DFT results

Formula; System; Theory; Remark; Result
low-density amorphous structure of InGaZnO4 at 5.53 grams per cubic centimetre; O atom (neighbours Ga at 1.83 Å (which has 4 O), In at 2.14 Å (6 O), Zn at 2.15 Å (4 O), In at 2.59 Å (5 O)), sample 7, generated by quenching, no defect introduced, smeared by 1 eV, energy axis anchored to the peak position measured for ZnO; r2SCAN with a full core hole; "such values missed their lab check; a learned potential made the glass"; "O K-edge absorption onset at a cross section of 0.25 Mb 531.79 eV; O K-edge absorption centroid position in the 528–548 eV window 538.16 eV; O K-edge XAS peak position (1st of 3 peaks) 533.5 eV; O K-edge NEXAFS peak energy (2nd peak out of 3) 535.7 eV; O K-edge absorption peak energy (3rd of 3 peaks) 542.8 eV"
amorphous In-Ga oxide (In:Ga = 1:2); "O atom (neighbours Ga at 1.86 Å (which has 4 O), In at 2.02 Å (4 O), In at 2.34 Å (5 O); 1.7 Å from the defect) at an O vacancy (charge +2; the missing O was bonded to 2 In and 1 Ga; nearest metals In at 1.6 Å, Ga at 2.6 Å, In at 2.6 Å, Ga at 3.1 Å and Ga at 3.6 Å), 1 eV broadening, energy scale calibrated to ZnO's measured peak"; r2SCAN with half a core hole; "such values missed their lab check; a learned potential made the glass; includes a lasting rearrangement of the glass"; "O K-edge absorption onset at a cross section of 0.25 Mb 531.13 eV; O K-edge absorption centroid position in the 528–548 eV window 538.54 eV; O K-edge XAS peak position (1st of 3 peaks) 532.4 eV; O K-edge NEXAFS peak energy (2nd peak out of 3) 535.1 eV; O K-edge absorption peak energy (3rd of 3 peaks) 542.1 eV"
amorphous In-Ga-Zn oxide (In:Ga:Zn = 2:3:1); O atom (neighbours Ga at 1.84 Å (which has 4 O), Ga at 1.89 Å (5 O), Zn at 1.94 Å (4 O)), defect-free, quenched sample 3, 1 eV broadening, energy scale calibrated to ZnO's measured peak; r2SCAN with half a core hole; "such values missed their lab check; a learned potential made the glass"; "O K-edge absorption onset at a cross section of 0.25 Mb 533.01 eV; O K-edge absorption centroid position in the 528–548 eV window 539.25 eV; O K-edge XAS peak position (1st of 3 peaks) 535.7 eV; O K-edge NEXAFS peak energy (2nd peak out of 3) 540.4 eV; O K-edge absorption peak energy (3rd of 3 peaks) 546.2 eV"
amorphous In-Ga-Zn oxide (In:Ga:Zn = 1:3:6); "O atom (neighbours Ga at 1.80 Å (which has 4 O), Zn at 1.91 Å (4 O), Zn at 1.92 Å (5 O); 3.78 Å from the defect) at an O vacancy (charge 0; the missing O was bonded to 2 Ga and 1 Zn; nearest metals Ga at 1.0 Å, Ga at 2.0 Å, Zn at 2.4 Å, Zn at 3.1 Å and Zn at 3.6 Å), 1 eV broadening, energy scale calibrated to ZnO's measured peak"; r2SCAN with half a core hole; "such values missed their lab check; a learned potential made the glass"; "O K-edge absorption onset at a cross section of 0.25 Mb 532.59 eV; O K-edge absorption centroid position in the 528–548 eV window 538.84 eV; O K-edge XAS peak position (1st of 2 peaks) 536.8 eV; O K-edge NEXAFS peak energy (2nd peak out of 2) 545.6 eV"
non-crystalline In–Ga–Zn oxide with [In]:[Ga]:[Zn] = 4:1:1; O atom (of those within 4 Å) whose 1s level changes most at an O vacancy (charge 0); r2SCAN with a full core hole; "such values missed their lab check; a learned potential made the glass; some sites may ionize in a larger cell; some sites aren't minima in HSE06; some sites include a lasting rearrangement of the glass"; "⟨E_onset⟩ of the O K edge (mean of 3 sites coordinated to 3 In, σ_abs = 0.25 Mb, broadening 1 eV, aligned to exp. ZnO peak) 530.99 eV; O K-edge XANES onset at 0.25 Mb (mean of the 3 sites with 3 In and 1 Zn nearest neighbours, broadened by 1 eV, energy scale aligned to the measured ZnO peak) 531.08 eV; ⟨E_onset⟩ of the O K edge (mean of 6 sites coordinated to 4 In, σ_abs = 0.25 Mb, broadening 1 eV, aligned to exp. ZnO peak) 531.29 eV; center of gravity of the O K-edge absorption from 528 to 548 eV (mean of 25 sites, 1 eV broadening, energy scale calibrated to the measured ZnO peak) 538.34 eV; centroid energy Ec of the O K-edge X-ray absorption spectrum (integration window 528–548 eV, 1 eV broadening, measured ZnO peak as energy calibrant, smallest value for 25 sites) 537.50 eV; center of gravity of the O K-edge absorption spectrum between 528 and 548 eV (broadened by 1 eV, calibrated against the measured peak of ZnO, highest of 25 sites) 538.81 eV"
amorphous indium-zinc oxide (2:1 In:Zn); O atom (neighbours In at 2.06 Å (which has 6 O), In at 2.10 Å (5 O), In at 2.15 Å (6 O)), sample 1, generated by quenching, no defect introduced, smeared by 1 eV, energy axis anchored to the peak position measured for ZnO; r2SCAN with a full core hole; "such values missed their lab check; a learned potential made the glass"; "O K-edge absorption onset at a cross section of 0.25 Mb 531.05 eV; O K-edge absorption centroid position in the 528–548 eV window 538.24 eV; O K-edge XAS peak position (1st of 3 peaks) 532.8 eV; O K-edge NEXAFS peak energy (2nd peak out of 3) 536.3 eV; O K-edge absorption peak energy (3rd of 3 peaks) 539.2 eV"
amorphous gallium-zinc oxide (5:1 Ga:Zn); "O atom (neighbours Ga at 1.81 Å (which has 4 O), Ga at 1.89 Å (5 O), Ga at 2.03 Å (5 O); 2.26 Å from the defect) at an O vacancy (charge +2; the missing O was bonded to 3 Ga; nearest metals Ga at 2.2 Å, Ga at 2.5 Å, Ga at 2.6 Å, Ga at 3.1 Å and Zn at 3.1 Å), broadening = 1 eV, energy calibrated to expt. ZnO peak"; LAK with a full core hole on r2SCAN geometries; "such values missed their lab check; a learned potential made the glass"; "O K-edge absorption onset at a cross section of 0.25 Mb 532.25 eV; O K-edge absorption centroid position in the 528–548 eV window 539.18 eV; O K-edge XAS peak position (1st of 3 peaks) 534.5 eV; O K-edge NEXAFS peak energy (2nd peak out of 3) 540.3 eV; O K-edge absorption peak energy (3rd of 3 peaks) 545.9 eV"
amorphous indium-zinc oxide (1:3 In:Zn); O atom (neighbours Zn at 1.96 Å (which has 4 O), Zn at 2.00 Å (5 O), In at 2.10 Å (5 O), In at 2.47 Å (6 O)), sample 7, generated by quenching, no defect introduced, smeared by 1 eV, energy axis anchored to the peak position measured for ZnO; r2SCAN with a full core hole; "such values missed their lab check; a learned potential made the glass"; "O K-edge absorption onset at a cross section of 0.25 Mb 531.81 eV; O K-edge absorption centroid position in the 528–548 eV window 538.27 eV; O K-edge XAS peak position (1st of 2 peaks) 534.0 eV; O K-edge NEXAFS peak energy (2nd peak out of 2) 543.8 eV"